Simulation summary

When a CuInP2S6-type monolayer of CuBiP2S6 at the transition state of uniform reversal with its dipole opposite to the polar form's (the polar form is taken with its dipole pointing up, in an applied vertical field D/ε0, positive upward, atoms held fixed) is calculated with PBEsol (remark: not checked against measurements), the energy relative to its polar form at -2 V/nm is 149.77 meV per 10-atom cell, the energy relative to its polar form at -1 V/nm is 156.11 meV per 10-atom cell, the energy relative to its polar form at -0.4 V/nm is 159.99 meV per 10-atom cell, the energy relative to its polar form at 0 V/nm is 162.61 meV per 10-atom cell, the energy relative to its polar form at 0.4 V/nm is 165.25 meV per 10-atom cell and the energy relative to its polar form at 1 V/nm is 169.27 meV per 10-atom cell.